Calculated properties

Within r2SCAN meta-GGA, Hf6Co7Al16 in Fm-3m is found to have a formation enthalpy of -0.54 eV per atom.